DFT results

crystal  symmetry  theory  result
HfZr4S3Se7  P3m1  PET-OMat-S+D3(BJ) (machine-learned potential)  stiffness matrix element C44 16.61 GPa; Poisson's ratio (Hill) 0.225
CaMg3  Fm-3m  GGA-PBEsol  stiffness matrix element C44 30.76 GPa; Poisson's ratio (Hill) 0.269; longitudinal wave speed cL in a polycrystal 5.451 km s⁻¹; polycrystalline shear wave velocity 3.065 km s⁻¹; Debye temperature from elastic constants 345.1 K
ScHf4Cu  P4/mmm  PET-MAD-S 1.6 (machine-learned potential)  stiffness matrix element C44 59.93 GPa; Poisson's ratio (Hill) 0.300; longitudinal wave speed cL in a polycrystal 3.452 km s⁻¹; polycrystalline shear wave velocity 1.844 km s⁻¹; Debye temperature from elastic constants 222.7 K
CsYIn2I6  R3  MACE-MPA-0 (machine-learned potential)  stiffness matrix element C44 3.37 GPa; Γ-point frequency of the computational cell's topmost phonon branch 131.6 1/cm; Poisson's ratio (Hill) 0.362